Simulation summary

crystal; symmetry; method; K_0 [GPa]
Co1 Te2 Zn1; R3m; MACE-MPA-0 (machine-learned potential); 41
Br1 Cl1 Cu2; P-4m2; DFT (PBEsol); 58
Ag3 Pd1; Pm-3m; MACE-MPA-0 (machine-learned potential); 100
O5 Ta2; Pbam; r2SCAN meta-GGA; 21
Ge4 Si3 Sn1; P-43m; DFT (PBE); 64
AuInSe2; R3m; PET-OMAD-S (machine-learned potential); 50
Cd2 Mg1 Se1 Te2; P3m1; PET-OMAD-S (machine-learned potential); 41
Ge1 Si4 Sn1; C2221; PET-OMAD-S (machine-learned potential); 73